Calculated properties

Calculations on tetragonal TiH$_2$(101) on top of hexagonal AlN(11$\bar{2}$0) with r²SCAN+rVV10 yield a shortest film–substrate distance of 1.70 Å and a dipole-induced potential shift at the interface of 0.376 eV. With r²SCAN+rVV10 with HSE06 band edges, we obtain for tetragonal FeF$_2$(101) grown on rutile CoF$_2$(101) a ΔE$_v$ (FeF$_2$ relative to CoF$_2$) of 1.38 eV and a ΔE$_c$ (FeF$_2$ relative to CoF$_2$) of 0.125 eV. With r²SCAN+rVV10, we obtain for zinc-blende BeTe(110) on top of tetragonal PbTiO$_3$(100) a work of separation of 0.686 J/m2, a shortest film–substrate distance of 1.55 Å and a dipole-induced potential shift at the interface of 0.878 eV. With r²SCAN+rVV10 with HSE06 band edges, we obtain for Fm-3m ThP(100) on Fd-3m Ge(110), fit 2 (remark: this method failed a lab check: a barrier's change between two metals on one substrate) an n-type Schottky barrier of 0.909 eV and a p-type Schottky barrier of -0.238 eV. With HSE06 + SOC, we obtain for the In$_{0.625}$Ga$_{0.375}$As/AlSb interface (substrate: GaSb(001)) a ΔE$_c$ (AlSb relative to In$_{0.625}$Ga$_{0.375}$As) of 1.36 eV, a ΔE$_v$ (In$_{0.625}$Ga$_{0.375}$As relative to AlSb) of -0.0702 eV, a theoretical energy gap of In$_{0.625}$Ga$_{0.375}$As of 0.168 eV and a theoretical energy gap of AlSb of 1.46 eV. With HSE06 + SOC, we obtain for the InAs/AlAs$_{0.4375}$Sb$_{0.5625}$ interface (substrate: InAs(001)) a ΔE$_c$ (AlAs$_{0.4375}$Sb$_{0.5625}$ relative to InAs) of 1.08 eV, a ΔE$_v$ (InAs relative to AlAs$_{0.4375}$Sb$_{0.5625}$) of -0.0479 eV, a theoretical energy gap of InAs of 0.300 eV and a theoretical energy gap of AlAs$_{0.4375}$Sb$_{0.5625}$ of 1.34 eV. With r²SCAN+rVV10, we obtain for Fm-3m NaI(100) on I-43m Ca4Al6O13(100) a work of separation of 0.640 J/m2, a shortest film–substrate distance of 2.25 Å and a dipole-induced potential shift at the interface of 1.24 eV. Calculations on the cubic SrHg(111)/hexagonal AlN(11$\bar{2}$0) interface with r²SCAN+rVV10 with HSE06 band edges (remark: this method failed a lab check: a barrier's change between two metals on one substrate) yield an n-type Schottky barrier of 2.77 eV and a p-type Schottky barrier of 2.87 eV. With r²SCAN+rVV10, we obtain for a stack of two NiTeSe monolayers (remark: this method failed a lab check: work of separation) a work of separation of 0.638 J/m2. With r²SCAN+rVV10 with HSE06 band edges, we obtain for Fm-3m Li2S(111) on Pnma SrCaSn(100) a ΔE$_v$ (Li$_2$S relative to SrCaSn) of -3.24 eV and a ΔE$_c$ (Li$_2$S relative to SrCaSn) of 0.466 eV. With r²SCAN+rVV10 with HSE06 band edges, we obtain for cubic CaF$_2$(111) grown on hexagonal ZnO(0001)B, fit 2 a ΔE$_v$ (CaF$_2$ relative to ZnO) of -3.01 eV and a ΔE$_c$ (CaF$_2$ relative to ZnO) of 3.96 eV. Calculations on Sb$_3$Ta in contact with Al$_2$O$_3$ with r2SCAN meta-GGA (remark: a learned potential made the glass; this method failed a lab check: effective work function on HfO₂) yield an effective work function (EWF) of 4.71 eV. With r²SCAN+rVV10 with HSE06 band edges, we obtain for tetragonal CuAlS$_2$(110) grown on cubic Cu$_3$TaS$_4$(110) a ΔE$_v$ (CuAlS$_2$ relative to Cu$_3$TaS$_4$) of -0.341 eV and a ΔE$_c$ (CuAlS$_2$ relative to Cu$_3$TaS$_4$) of -0.0523 eV. Calculations on cubic SrF$_2$(110) on top of orthorhombic MgB$_7$(010) with r²SCAN+rVV10 yield a work of separation of 1.49 J/m2, a shortest film–substrate distance of 1.98 Å and a dipole-induced potential shift at the interface of -2.12 eV. Calculations on trigonal MgCl$_2$(0001) on top of trigonal Er$_2$O$_2$Se(0001), fit 3 with r²SCAN+rVV10 yield a work of separation of 0.228 J/m2, a shortest film–substrate distance of 3.13 Å and a dipole-induced potential shift at the interface of -0.245 eV. With r²SCAN+rVV10 with HSE06 band edges, we obtain for Pmmn Ag3Sn(001) on P42/mnm ZnSb2O6(100) (remark: this method failed a lab check: a barrier's change between two metals on one substrate) an n-type Schottky barrier of -0.268 eV and a p-type Schottky barrier of 3.08 eV. Calculations on a film of Sb(0001) on SnO$_2$(110) with r²SCAN+rVV10 (remark: this method failed a lab check: a work of adhesion's change between two substrates) yield a work of separation of 0.630 J/m2, a work of adhesion (capped at twice the metal surface energy) of 0.601 J/m2 and a Young contact angle θ$_Y$ of 0 deg. Calculations on the Ge/Si interface (substrate: Si$_{0.1875}$Ge$_{0.8125}$(110)) with HSE06 + SOC yield a ΔE$_c$ (Si relative to Ge) of -0.431 eV, a ΔE$_v$ (Ge relative to Si) of 0.662 eV, a theoretical energy gap of Ge of 0.662 eV and a theoretical energy gap of Si of 0.894 eV. In experiments on the interface of Ge with Si, the valence band offset is 0.78 eV (Ge's edge is the higher, unstrained, derived from SiGe alloys assuming core levels as reference, spatially resolved EELS). In experiments on the interface of Si with Ge, the conduction band offset is 0.24 eV (in size, 298 K, n-Ge on p-Si heterojunction, capacitance-voltage). With r²SCAN+rVV10, we obtain for rutile RuO$_2$(110) on top of zircon-type HfSiO$_4$(100) a shortest film–substrate distance of 2.15 Å and a dipole-induced potential shift at the interface of -0.330 eV. With HSE06 with spin-orbit coupling where it matters, averaged at 300 K, over all directions, we obtain for Ba$_3$Cd$_2$As$_2$F$_4$ (I4/mmm) an average hole effective mass (HSE06) of 0.55 m0. With r2SCAN meta-GGA, we obtain for Zr$_6$Re$_6$AlSi$_5$ (P$\bar{6}$2c) a volume of 16.2 Å3/atom. With r²SCAN+rVV10, we obtain for Cmcm NiB(110) on Pnma MoO3(100) a shortest film–substrate distance of 1.84 Å and a dipole-induced potential shift at the interface of -1.83 eV. Calculations on CoNi$_7$Si$_8$ (P$\bar{1}$) with r2SCAN meta-GGA yield a volumetric mass density of 6.08 g/cm^3, an energy above the convex hull of competing phases of 2 meV/atom, a cohesive energy E$_c$ of 5.14 eV/atom and an electronic density of states at the Fermi level N(E$_F$) of 0.24 per eV per atom. With r²SCAN+rVV10 with HSE06 band edges, we obtain for Fm-3m Au(111) on F-43m ZnS(111)A (remark: this method failed a lab check: a barrier's change between two metals on one substrate) an n-type Schottky barrier of 1.95 eV and a p-type Schottky barrier of 1.45 eV. Experiment gives Au on ZnS (α) a Schottky barrier for electrons of 2.1 eV (n-type).